1. (10-10) BaGaBO3F2 surface [P6_3/m]: r2SCAN specific surface energy 0.91 J m⁻²
2. AuSb3 [R-3m], (0001) surface: r2SCAN+rVV10 specific surface energy 0.59 J m⁻²